r2SCAN predicts that an O atom (bonded to 2 In and 1 Ga; to 2 In, 1 Ga and 1 Zn without the defect; 3.24 Å from the defect) at an O vacancy (charge +2; the missing O was bonded to 1 In and 3 Zn; nearest metals Zn at 1.9 Å, Zn at 2.1 Å, In at 2.6 Å, Zn at 2.9 Å and Ga at 3.3 Å) in InGaZnO4 quenched into the amorphous state at 270 K ps⁻¹ (remark: such values missed their lab check; a learned potential made the glass; includes a lasting rearrangement of the glass) has a ¹⁷O QCC (C_Q) of 2.91 MHz and an EFG tensor asymmetry of 0.44. HSE06 on r2SCAN geometries gives an O atom (bonded to 2 Ga and 2 Zn at 1.89 to 2.15 Å) in amorphous oxide with a metal composition of In:Ga:Zn = 1:3:6 (undefected host, quenched structure no. 2) (remark: such values missed their lab check; a learned potential made the glass) a ¹⁷O QCC (C_Q) of 2.93 MHz. HSE06 on r2SCAN geometries gives an O atom (bonded to 2 In and 1 Zn; to 2 In and 2 Zn without the defect; 3.67 Å from the defect) at interstitial H (charge -1; as H on metal; nearest metals Zn at 1.6 Å, Zn at 1.7 Å, In at 2.9 Å, In at 3.1 Å and Zn at 3.3 Å) in amorphous oxide with a metal composition of In:Ga:Zn = 2:1:3 (remark: such values missed their lab check; a learned potential made the glass; usually not the lowest form at this charge) a ¹⁷O QCC (C_Q) of -3.56 MHz. HSE06 on r2SCAN geometries predicts that an O atom (bonded to 3 In and 1 Zn; 3.27 Å from the defect) at an O vacancy holding one H (charge -1; as H on metal; the missing O was bonded to 1 In, 1 Ga and 2 Zn; nearest metals In at 1.4 Å, In at 2.1 Å, In at 2.1 Å, Zn at 3.0 Å and Ga at 3.4 Å) in amorphous oxide with a metal composition of In:Ga:Zn = 4:2:3 (remark: such values missed their lab check; a learned potential made the glass; metals trap two of the electrons, and in HSE06 such forms are almost never as stable as charge +1) has a ¹⁷O QCC (C_Q) of -2.61 MHz. LAK on r2SCAN geometries gives an O atom (bonded to 3 In and 1 Zn; 3.20 Å from the defect) at interstitial H (charge +1; as a hydroxyl; nearest metals Ga at 2.3 Å, Zn at 2.5 Å, In at 2.7 Å, Ga at 2.7 Å and Zn at 2.8 Å) in amorphous oxide with a metal composition of In:Ga:Zn = 2:1:1 (remark: such values missed their lab check; a learned potential made the glass) a ¹⁷O QCC (C_Q) of 2.15 MHz. LAK on r2SCAN geometries gives an O atom (neighbours Ga at 1.88 Å (which has 4 O), In at 2.09 Å (6 O), In at 2.16 Å (5 O); 2.43 Å from the defect) at interstitial H (charge -1; as H on metal; nearest metals Ga at 1.6 Å, Ga at 2.4 Å, In at 2.4 Å, Zn at 2.5 Å and Zn at 3.2 Å) in amorphous In-Ga-Zn oxide (In:Ga:Zn = 1:1:2) (remark: such values missed their lab check; a learned potential made the glass; usually not the lowest form at this charge) a ¹⁷O QCC (C_Q) of 3.07 MHz and an EFG tensor asymmetry of 0.42. r2SCAN gives an O atom (bonded to 3 In and 1 Ga; 3.94 Å from the defect) at an O vacancy holding one H (charge +1; as H on metal; the missing O was bonded to 3 In and 1 Ga; nearest metals Ga at 2.1 Å, In at 2.2 Å, In at 2.3 Å, In at 2.6 Å and Zn at 3.6 Å) in amorphous In-Ga-Zn oxide (In:Ga:Zn = 3:2:1) (remark: such values missed their lab check; a learned potential made the glass) a ¹⁷O QCC (C_Q) of 2.25 MHz and an EFG tensor asymmetry of 0.63. r2SCAN gives an O atom (bonded to 3 Ga; 2.16 Å from the defect) at an O vacancy holding one H (charge +1; as H on metal; the missing O was bonded to 3 Ga; nearest metals Ga at 1.8 Å, Ga at 2.0 Å, Ga at 2.3 Å, Ga at 3.1 Å and Ga at 3.2 Å) in amorphous form of Ga2O3 (remark: such values missed their lab check; a learned potential made the glass) a ¹⁷O QCC (C_Q) of 5.15 MHz and an EFG tensor asymmetry of 0.21. LAK on r2SCAN geometries gives an O atom (bonded to 2 In and 2 Zn; 2.83 Å from the defect) at an O vacancy holding one H (charge +1; as H on metal; the missing O was bonded to 3 In; nearest metals In at 2.1 Å, In at 2.2 Å, In at 2.6 Å, Zn at 3.3 Å and Zn at 3.5 Å) in amorphous oxide with a metal composition of In:Ga:Zn = 3:1:2 (remark: such values missed their lab check; a learned potential made the glass) a ¹⁷O QCC (C_Q) of -2.42 MHz. LAK on r2SCAN geometries gives an O atom (bonded to 1 In and 3 Zn; 3.04 Å from the defect) at interstitial H (charge -1; as a hydroxyl; nearest metals Zn at 2.4 Å, Zn at 2.5 Å, Zn at 2.5 Å, Ga at 2.7 Å and In at 2.8 Å) in amorphous oxide with a metal composition of In:Ga:Zn = 5:1:6 (remark: such values missed their lab check; a learned potential made the glass; it may ionize in a larger cell; metals trap two of the electrons, and in HSE06 such forms are almost never as stable as charge +1; includes a lasting rearrangement of the glass) a ¹⁷O QCC (C_Q) of -4.46 MHz. LAK on r2SCAN geometries predicts that an O atom (bonded to 1 In and 2 Ga at 1.83 to 2.11 Å) in amorphous indium gallium oxide with an atomic In:Ga ratio of 1:1 (undefected host, quenched structure no. 1) (remark: such values missed their lab check; a learned potential made the glass) has a ¹⁷O QCC (C_Q) of 5.38 MHz. LAK on r2SCAN geometries predicts that an O atom (bonded to 2 In and 1 Ga; 3.99 Å from the defect) at an O vacancy (charge 0; the missing O was bonded to 2 In and 2 Ga; nearest metals Ga at 1.5 Å, In at 1.9 Å, In at 2.3 Å, Ga at 2.5 Å and Ga at 3.4 Å) in amorphous indium gallium oxide with an atomic In:Ga ratio of 1:2 (remark: such values missed their lab check; a learned potential made the glass) has a ¹⁷O QCC (C_Q) of 4.41 MHz. HSE06 on r2SCAN geometries predicts that an O atom (bonded to 1 In and 3 Zn at 2.01 to 2.12 Å) in amorphous oxide with a metal composition of In:Ga:Zn = 1:3:2 (undefected host, quenched structure no. 4) (remark: such values missed their lab check; a learned potential made the glass) has a ¹⁷O QCC (C_Q) of -3.40 MHz. HSE06 on r2SCAN geometries gives an O atom (bonded to 3 In and 1 Zn; 3.26 Å from the defect) at an O vacancy holding one H (charge +1; as H on metal; the missing O was bonded to 3 In; nearest metals In at 2.0 Å, In at 2.1 Å, In at 2.8 Å, In at 3.3 Å and In at 3.7 Å) in amorphous In-Zn oxide (In:Zn = 2:1) (remark: such values missed their lab check; a learned potential made the glass; the sign means little, as η is near 1) a ¹⁷O QCC (C_Q) of 3.15 MHz. LAK on r2SCAN geometries predicts that an O atom (bonded to 2 Ga and 1 Zn; to 2 Ga and 2 Zn without the defect; 3.73 Å from the defect) at interstitial H (charge -1; as a hydroxyl; nearest metals Zn at 2.2 Å, Ga at 2.3 Å, Zn at 2.5 Å, Zn at 2.6 Å and Zn at 2.7 Å) in amorphous gallium zinc oxide with an atomic Ga:Zn ratio of 1:5 (remark: such values missed their lab check; a learned potential made the glass; metals trap two of the electrons, and in HSE06 such forms are almost never as stable as charge +1; includes a lasting rearrangement of the glass) has a ¹⁷O QCC (C_Q) of 3.99 MHz. LAK on r2SCAN geometries gives an O atom (bonded to 4 Zn; 3.27 Å from the defect) at an O vacancy (charge 0; the missing O was bonded to 2 Ga and 1 Zn; nearest metals Ga at 1.5 Å, Ga at 1.6 Å, Zn at 2.0 Å, Zn at 2.7 Å and Zn at 3.6 Å) in amorphous gallium zinc oxide with an atomic Ga:Zn ratio of 1:2 (remark: such values missed their lab check; a learned potential made the glass) a ¹⁷O QCC (C_Q) of 3.67 MHz.